Computed values

| Crystal | System | Theory | Remark | Result |
|---|---|---|---|---|
| antipolar Pbca-Hf$_{0.5}$Zr$_{0.5}$O$_{2}$ with 12.5% of the host cations replaced by titanium | film constrained in plane to the (001) net of the polar phase, biaxially strained by -2%, own lowest-energy orientation, alloy modeled by one Hf$_{14}$Zr$_{14}$Ti$_{4}$O$_{64}$ SQS | DFT (LDA) | not checked against measurements | min(a$_{pc}$, b$_{pc}$, c$_{pc}$) 4.854 Å; second-longest pseudocubic lattice parameter 5.068 Å; long-axis lattice parameter of the pseudocubic cell 5.162 Å |
| bare Ir(111) surface | ordered monolayer of the phosphonic acid C12H27O3P (R-PO(OH)2 → RPO3* + H2, R = dodecyl), 4.49 molecules/nm², 2 per cell | r2SCAN+rVV10 on rev-vdW-DF2 geometries | not checked against measurements | φ (uncoated substrate) 5.64 eV |